Simulation summary

With PBE, we obtain for Co3Pt3Fe2 (space group R3m) a density of states within about 0.2 eV of the Fermi energy of 1.038 states/eV per atom, a spin polarisation near the Fermi level of -63.32 % and a maximum site-projected spin moment of 2.866 Bohr magnetons.

Calculations on PdMn (space group P4/mmm, #123) with r²SCAN (remark: not the ground state) yield a density of states within about 0.2 eV of the Fermi energy of 0.308 states/eV per atom, a ⟨v_F⟩ of 6.970 10⁵ m/s, a spin polarisation near the Fermi level of -18.92 % and a maximum site-projected spin moment of 4.158 Bohr magnetons. As measured, PdMn (CuAuI type, P4/mmm) has an ordered moment of 4.4 μB (for Mn, 298 K, neutron diffraction).

Calculations on MgGeN2 (space group P-6m2) with PBE+D3(BJ) (remark: doubtful) yield a density of states within about 0.2 eV of the Fermi energy of 0.071 states/eV per atom.

With optB86b-vdW, we obtain for WPtS₄ (space group P2/m, #10) (under 0.5 GPa) a density of states within about 0.2 eV of the Fermi energy of 0.459 states/eV per atom.

Calculations on ZrMoCN (space group P-3m1, #164) (+3% biaxial strain parallel to (0001)) with PW91 yield a density of states within about 0.2 eV of the Fermi energy of 0.606 states/eV per atom.

With PBE, we obtain for a two-dimensional crystal of ReMoO₆ (cell parameters taken from WMoO₆) a density of states within about 0.2 eV of the Fermi energy of 0.196 states/eV per atom.

With AM05, we obtain for Ti₂V₂Si₃Pd (space group Pm, #6) (+2% uniaxial strain parallel to [001]) a density of states within about 0.2 eV of the Fermi energy of 0.727 states/eV per atom.

With PBE+rVV10L, we obtain for FePd₄ (space group R-3m, #166) a density of states within about 0.2 eV of the Fermi energy of 1.192 states/eV per atom, a spin polarisation near the Fermi level of -27.00 % and a maximum site-projected spin moment of 3.049 Bohr magnetons.

With LDA, we obtain for W (space group Pm-3n) a density of states within about 0.2 eV of the Fermi energy of 0.277 states/eV per atom.

Calculations on Mn₃Fe₃Pb₂ (space group P-6m2, #187) (cell parameters taken from Mn₃Fe₃Sn₂) with PBEsol yield a density of states within about 0.2 eV of the Fermi energy of 0.736 states/eV per atom, a spin polarisation near the Fermi level of 35.98 % and a maximum site-projected spin moment of 1.860 Bohr magnetons.

Calculations on TiTaRuCo (space group Pmmm, #47) with PBEsol yield a density of states within about 0.2 eV of the Fermi energy of 0.758 states/eV per atom, a ⟨v_F⟩ of 3.382 10⁵ m/s, a spin polarisation near the Fermi level of 22.57 %, a Voigt–Reuss–Hill shear modulus of 81.36 GPa, a VRH Young's modulus of 218.0 GPa and a maximum site-projected spin moment of 1.202 Bohr magnetons.

Calculations on Hf₂ZrSe₄Te₂ (space group P3m1, #156) (+2% biaxial strain parallel to (0001)) with WC yield a density of states within about 0.2 eV of the Fermi energy of 0.208 states/eV per atom.